Calculated properties

1. (2×1)-reconstructed silicon (100) surface with one chlorine atom bonded to each dimer atom, one impact of a neutral 50 eV Ar atom, incident along the normal, aimed at a point 0.1 Å from the highest atom, which is Cl, on a line that passes 0.10 Å from Cl 1.9 Å above the top and 0.67 Å from Si at the top, slab at 0 K, depths below the host's highest atom, negative above it: r²SCAN molecular dynamics (remark: one trajectory, not a mean) kinetic energy of the slab (at 54.7 fs) 31.21 eV, kinetic energy of the slab (at 92.1 fs) 20.60 eV, kinetic energy of the slab (at 133.7 fs) 13.58 eV, kinetic energy of the slab (at 173.9 fs) 10.92 eV, kinetic energy of the slab (at 215.9 fs) 15.22 eV, kinetic energy of the slab (at 256.8 fs) 14.74 eV